First-principles data

formula  case  theory  remark  ⁹¹Zr nuclear quadrupole coupling constant (NQCC) [MHz]  spin density integrated over the atom's Voronoi cell [electrons]
baddeleyite (ZrO₂)  zirconium-site mercury (Hg_Zr), charge -1, spin 1/2, about C1 symmetry, nucleus: Zr with 7 O at 2.01 to 2.33 Å, 4.67 Å from the atom with the most spin  PBEsol on HSE06 geometries  this charge is never the stable one  21.2  0.005